First-principles data

Within DD-r²SCANH, Li₂MgS₂ (P6₃mc, hexagonal) is found to have a calculated band gap of 5.81 eV.
La₂O₂(CO₃) (Cmcm, orthorhombic) was studied in DFT-PBE, where its volume equals 14.6 Å³ per atom.
BaPbUO₆ (P4/nmm, tetragonal) was studied in DFT (r2SCAN), where its formation energy equals -2.54 eV per atom.
ordered Cs₀.₇₅K₀.₂₅O (Pm, monoclinic) was studied in DFT (r2SCAN), where its formation energy equals -1.14 eV per atom.